Computed values

AgAuSn<sub>8</sub> intermetallic in C222, no. 21 by MS2 => density of electronic states g(E) within roughly 0.2 eV on either side of the Fermi level 0.440 states/eV per atom
LaAg<sub>4</sub>Al<sub>3</sub> intermetallic in R-3m, no. 166 by PET-OMat-S (machine-learned potential) => G<sub>H</sub> 23.48 GPa, Hill Young's modulus E<sub>H</sub> 63.90 GPa, elastic stiffness constant C<sub>11</sub> 133.5 GPa, elastic stiffness constant C<sub>12</sub> 67.85 GPa, elastic stiffness constant C<sub>13</sub> 47.93 GPa, elastic stiffness constant C<sub>33</sub> 104.6 GPa
lanthanum titanium oxide (LaTiO<sub>3</sub>) in P6<sub>3</sub>/mmc, no. 194 by DFT-PBEsol => E<sub>f</sub> -3.2 eV/atom
NbIr<sub>2</sub> intermetallic in P6/mmm, no. 191 by RPA@r2SCAN => E<sub>f</sub> -0.3 eV/atom
Mn<sub>3</sub>Co<sub>4</sub>Pt intermetallic in P-4m2, no. 115 by MN15-L (remark: doubtful) => density of electronic states g(E) within roughly 0.2 eV on either side of the Fermi level 0.643 states/eV per atom, degree of spin polarisation around E<sub>F</sub> -46.05 %, maximum site-projected spin moment 4.074 Bohr magnetons
strontium lanthanum tantalum oxide (Sr<sub>2</sub>LaTaO<sub>6</sub>) in C2/m, no. 12, -3% biaxial strain in the (001) plane, other dimensions held by DFT-r2SCAN => average electron effective mass 0.76 m_0
In<sub>3</sub>Al<sub>2</sub>N<sub>2</sub>Sb<sub>3</sub> in R3m, no. 160 by MACE-MPA-0 (machine-learned potential) => frequency of the lowest Γ-point optical mode (negative values denote imaginary frequencies) 26.26 cm⁻¹
B2 TiAu in Pm-3m, no. 221 by AM05 (remark: doubtful) => net magnetic moment μ 0.0 μB/atom
magnesium yttrium zinc silicide (Mg<sub>3</sub>Y<sub>3</sub>ZnSi<sub>2</sub>) in P-62m, no. 189 by DFT-PBEsol => volume per atom 21 Å3/atom
C2H4N2Se2 in P21/c by HSE06+D3 => unit-cell edge length a 4.185 Å, unit cell dimension b 8.365 Å, c-axis lattice parameter 8.347 Å, theoretical density 2.553 g cm⁻³, average nearest-neighbor distance 1.205 Å, cell angle beta (conventional cell) 107.7 degrees
strontium lutetium indium oxide (Sr<sub>2</sub>LuIn<sub>3</sub>O<sub>8</sub>) in R-3m, no. 166 by MACE-MPA-0 (machine-learned potential) (remark: without LO-TO splitting) => highest optical phonon frequency at Γ 551 cm⁻¹
cadmium selenide (CdSe) in Fm-3m, no. 225, -1.5% uniaxial strain along [001] by AM05 => density of electronic states g(E) within roughly 0.2 eV on either side of the Fermi level 0.299 states/eV per atom, mean magnitude of the group velocity on the Fermi surface 4.118 10⁵ m/s, energy difference ΔE with respect to the unstrained lattice 1.625 meV per atom, uniaxial stress (+ tensile, − compressive) -1.517 GPa